Simulation summary

HISS predicts that fluorine on the oxygen site (F_O) in hafnium oxide (HfO2) (#29) (on the O site with 3 Hf neighbours at a mean 2.10 Å, net spin 1 μB at charge 0 and 0 μB at charge -1, in a metastable form at charge 0) (remark: one charge is never the lowest (negative U); such values missed their lab check) has a structural relaxation energy of the q = 0 state from the atomic positions of the q = -1 state of 1.49 eV, a Huang–Rhys factor on the q = 0 potential energy surface, starting from the q = -1 structure of 65, a ħΩ (charge 0, 0/-1 configuration coordinate) of 20 meV, a structural relaxation energy of the q = -1 state from the atomic positions of the q = 0 state of 1.09 eV, a Huang–Rhys factor on the q = -1 potential energy surface, starting from the q = 0 structure of 40 and a ħΩ (charge -1, 0/-1 configuration coordinate) of 22 meV.